First-principles data

Q: What does GGA-PBE give for neutral V_W (site 1 of 2) in TaW₃Si₈ [Pmmm] (supercell size: 24 atoms, reference: pure elements)?
A: The energy of formation is 3.86 eV.

Task: estimate the EAM (force field) result for Co₅NiCu₂ [P2/m].
Answer: G_H 64.18 GPa, aggregate Young's modulus Y (VRH) 169.7 GPa, largest normal-mode wavenumber at the simulation cell's Brillouin-zone center 311.7 cm⁻¹ and ΔH_mix relative to Ni₃Cu (R3̄m) and Co₃Cu (R3̄m) 0.564 meV atom⁻¹

Task: estimate the DFT-LDA result for a two-dimensional crystal of SnHfO₃ [R3̄] (layer count 2).
Answer: orientationally averaged effective hole mass (harmonic average) 0.750 m₀

Q: What does WC give for neutral V_O (4-fold site) in InAlO₃ [P6₃/mmc] (40 atoms/cell)?
A: The theoretical largest gap near E_F is 0.990 eV and the theoretical gap between the highest occupied and lowest unoccupied levels is 0.895 eV.